DFT results

With r2SCAN+rVV10+SOC, we obtain for a (110) slab of ScPtAgZn (space group F-43m, #216) (6.8 Å film) a D(E) averaged from about 0.2 eV below to about 0.2 eV above E$_{F}$ of 0.556 states/eV per atom.

Calculations on a sheet of Nb2CSe2 (space group P-3m1) (1 layer) with HSE06+D3(BJ) yield a D(E) averaged from about 0.2 eV below to about 0.2 eV above E$_{F}$ of 0.167 states/eV per atom.

With r2SCAN meta-GGA, we obtain for a (11-20) slab of HfTi$_{3}$Bi$_{2}$P$_{2}$ (space group P3m1, #156) (5.5 Å film) (remark: doubtful) a D(E) averaged from about 0.2 eV below to about 0.2 eV above E$_{F}$ of 0.306 states/eV per atom.

With DFT (PBEsol), we obtain for a (010) thin film of RhCu$_{5}$ (about 7 Å thick, with Ag for the outermost Cu) a D(E) averaged from about 0.2 eV below to about 0.2 eV above E$_{F}$ of 0.525 states/eV per atom.

With DFT-LDA, we obtain for a (110) slab of TiTaIr$_{2}$ (space group P4/mmm, #123) (6.1 Å film) a D(E) averaged from about 0.2 eV below to about 0.2 eV above E$_{F}$ of 0.863 states/eV per atom.

With DFT (PBEsol), we obtain for the (100) surface of Hf2TaNbGe2 (space group Immm) (3.8 Å film) a D(E) averaged from about 0.2 eV below to about 0.2 eV above E$_{F}$ of 1.466 states/eV per atom.

Calculations on the (110) surface of Sc5As4Se (space group I4/m) (12.1 Å film) with r2SCAN meta-GGA yield a D(E) averaged from about 0.2 eV below to about 0.2 eV above E$_{F}$ of 0.221 states/eV per atom.

With WC, we obtain for the (001) surface of PoSe3 (space group Im-3m) (8.8 Å film) a D(E) averaged from about 0.2 eV below to about 0.2 eV above E$_{F}$ of 0.681 states/eV per atom.

Calculations on a (11-20) slab of Co$_{3}$CuAl$_{2}$ (space group P3m1, #156) (6.5 Å film) with r2SCAN meta-GGA yield a D(E) averaged from about 0.2 eV below to about 0.2 eV above E$_{F}$ of 0.540 states/eV per atom, a DOS spin polarization near E$_{F}$ of -30.07 % and a largest local magnetic moment (spin contribution) of 1.905 μB.

Calculations on a (110) slab of RuPdAs (space group F-43m, #216) (12.1 Å film) with GAM yield a D(E) averaged from about 0.2 eV below to about 0.2 eV above E$_{F}$ of 0.708 states/eV per atom.

With DFT-LDA, we obtain for the (11-20) surface of NiAl (space group P3m1) (4.1 Å film) a D(E) averaged from about 0.2 eV below to about 0.2 eV above E$_{F}$ of 0.910 states/eV per atom.

With DFT (PBEsol), we obtain for a (110) slab of IrNiO$_{4}$ (space group I4$_{1}$md, #109) (6.6 Å film) a D(E) averaged from about 0.2 eV below to about 0.2 eV above E$_{F}$ of 0.734 states/eV per atom and a DOS spin polarization near E$_{F}$ of 4.50 %.

With r2SCAN+SOC, we obtain for a (110) slab of TiTaNbIr (space group F-43m, #216) (11.2 Å film) a D(E) averaged from about 0.2 eV below to about 0.2 eV above E$_{F}$ of 0.853 states/eV per atom.

With DFT (PBEsol), we obtain for a (10-10) slab of YScPd (space group P-62m, #189) (12.2 Å film) a D(E) averaged from about 0.2 eV below to about 0.2 eV above E$_{F}$ of 1.342 states/eV per atom.

With HSE06 hybrid DFT, we obtain for a (110) slab of MgScZr$_{2}$ (space group P4mm, #99) (6.7 Å film) a D(E) averaged from about 0.2 eV below to about 0.2 eV above E$_{F}$ of 0.930 states/eV per atom.

Calculations on a (100) slab of Ni$_{2}$AgSn (space group Ama2, #40) (4.4 Å film) with DFT (PBEsol) yield a D(E) averaged from about 0.2 eV below to about 0.2 eV above E$_{F}$ of 0.705 states/eV per atom.

Calculations on a (110) slab of Cu$_{4}$Si (space group I4/m, #87) (4.0 Å film) with rev-vdW-DF2 yield a D(E) averaged from about 0.2 eV below to about 0.2 eV above E$_{F}$ of 0.500 states/eV per atom.

Calculations on a (001) thin film of ScHfAg (about 12 Å thick ({001} on the underlying tetragonal axes)) with SOGGA yield a D(E) averaged from about 0.2 eV below to about 0.2 eV above E$_{F}$ of 1.683 states/eV per atom.

Calculations on a (010) slab of Sr$_{2}$PdNiAs$_{4}$ (space group Amm2, #38) (11.1 Å film) with HSE06 hybrid DFT yield a D(E) averaged from about 0.2 eV below to about 0.2 eV above E$_{F}$ of 0.403 states/eV per atom.

With HSE06 hybrid DFT, we obtain for LiMgPtSb (space group F-43m, #216) a D(E) averaged from about 0.2 eV below to about 0.2 eV above E$_{F}$ of 0.069 states/eV per atom.

Calculations on the (100) surface of Sc2Ni2In (space group P4/mbm) (7.1 Å film) with DFT-LDA (remark: doubtful) yield a D(E) averaged from about 0.2 eV below to about 0.2 eV above E$_{F}$ of 0.757 states/eV per atom.

With DFT-LDA, we obtain for the (100) surface of BaCuGa3 (space group I4mm) (8.8 Å film) (remark: doubtful) a D(E) averaged from about 0.2 eV below to about 0.2 eV above E$_{F}$ of 0.639 states/eV per atom.

Calculations on the (110) surface of TiNi2Al (space group Fm-3m) (8.2 Å film) with DFT (PBEsol) yield a D(E) averaged from about 0.2 eV below to about 0.2 eV above E$_{F}$ of 0.720 states/eV per atom.

With r2SCAN meta-GGA, we obtain for Y2Co2Ga (space group Cmmm) a D(E) averaged from about 0.2 eV below to about 0.2 eV above E$_{F}$ of 0.649 states/eV per atom, a DOS spin polarization near E$_{F}$ of -18.93 % and a largest local magnetic moment (spin contribution) of 1.438 μB.

Calculations on a (101) slab of BaLa$_{2}$O$_{2}$ (space group I4/mmm, #139) (12.2 Å film) with vdW-DF3-opt1 yield a D(E) averaged from about 0.2 eV below to about 0.2 eV above E$_{F}$ of 1.100 states/eV per atom.

Calculations on a (001) slab of CaIn$_{2}$Ir$_{4}$Sn$_{4}$ (space group I-42m, #121) (4.8 Å film) with r2SCAN+SOC yield a D(E) averaged from about 0.2 eV below to about 0.2 eV above E$_{F}$ of 0.758 states/eV per atom.

With DFT (PBEsol), we obtain for a (010) slab of Hf$_{3}$Rh$_{2}$PdGaAl$_{2}$ (space group Amm2, #38) (18.6 Å film) a D(E) averaged from about 0.2 eV below to about 0.2 eV above E$_{F}$ of 0.643 states/eV per atom.

With r2SCAN+SOC, we obtain for a (0001) slab of Mg$_{4}$Pt$_{3}$ (space group R-3m, #166) (7.1 Å film) (remark: doubtful) a D(E) averaged from about 0.2 eV below to about 0.2 eV above E$_{F}$ of 0.399 states/eV per atom.

With DFT (PBEsol), we obtain for a (010) slab of ZrTiN (space group C2/m, #12) (7.9 Å film) a D(E) averaged from about 0.2 eV below to about 0.2 eV above E$_{F}$ of 0.859 states/eV per atom.

With DFT (PBEsol), we obtain for a (001) slab of Ti$_{4}$In$_{2}$C (space group I4$_{1}$/amd, #141) (19.1 Å film) a D(E) averaged from about 0.2 eV below to about 0.2 eV above E$_{F}$ of 0.958 states/eV per atom.

With r2SCAN meta-GGA, we obtain for a (0001) film of Au8AgZn6 (about 11 Å thick (on the ordered crystal's own axes), with Ni for the outermost Au) a D(E) averaged from about 0.2 eV below to about 0.2 eV above E$_{F}$ of 0.458 states/eV per atom.

With r2SCAN meta-GGA, we obtain for a (10-10) slab of CoPt$_{5}$ (space group P-62m, #189) (12.3 Å film) (remark: doubtful) a D(E) averaged from about 0.2 eV below to about 0.2 eV above E$_{F}$ of 1.003 states/eV per atom and a DOS spin polarization near E$_{F}$ of -44.84 %.